[DFT-r2SCAN] a-InGaZnO4 (low density, 5.24 g/cc), O atom (bonded to 2 In and 2 Ga; to 1 In and 2 Ga without the defect; 2.61 Å from the defect) at interstitial H (charge -1; as H on metal; nearest metals Ga at 1.5 Å, Zn at 2.7 Å, Ga at 2.8 Å, Ga at 3.0 Å and In at 3.0 Å) (remark: such values missed their lab check; a learned potential made the glass; usually not the lowest form at this charge): ¹⁷O quadrupolar coupling constant C_Q = -2.53 MHz, quadrupole asymmetry parameter η = 0.17